DFT results

According to transition-state theory on HSE06-D3(BJ)//r2SCAN+rVV10, the reaction SiH2Cl2(g) → SiHCl2* + H* (dissociative adsorption) at the two atoms of one dimer (bare Si and bare Si) on otherwise Cl-terminated Si(001)-(2×1) (surface cell area 2.36 nm²) (remark: r2SCAN+rVV10 missed its lab check on barriers) has a log10 of the rate coefficient in s⁻¹ for crossing the barrier out of the adsorbed state at 800 °C of 10.6 and a log10 of the rate coefficient in s⁻¹ for crossing the barrier out of the adsorbed state at 1000 °C of 10.8.
According to transition-state theory on rev-vdW-DF2//r2SCAN+rVV10, the reaction O-InMe2* + O3 → O-InMe(CH2-OOOH)* (oxidant's insertion; following O-H* + InMe3 → O-InMe2* + CH4; the grafted In is bonded to one O and one OH of the surface) on SiO₂(101) surface (α-cristobalite) bearing 4.9 OH/nm² as single silanols (surface cell area 1.63 nm²) (remark: not checked against measurements; an electron probably moves on adsorption; one determinant describes ozone poorly; the surface has already gained unpaired spins) has a log10 of the rate coefficient in s⁻¹ for crossing the barrier out of the adsorbed state at 100 °C of 3.8, a log10 of the rate coefficient in s⁻¹ for crossing the barrier out of the adsorbed state at 200 °C of 5.7, a log10 of the rate coefficient in s⁻¹ for crossing the barrier out of the adsorbed state at 300 °C of 7.0 and a log10 of the rate coefficient in s⁻¹ for crossing the barrier out of the adsorbed state at 400 °C of 7.9.